| compound | theory | remark | energy of a form that breaks surface bonds, relative to the lowest intact form [eV] |
|---|---|---|---|
| a 5-atom Au cluster on bare InP(110) | r2SCAN+rVV10 | this method missed its lab check; reactions weren't searched for, so a lower one may exist | -0.44 |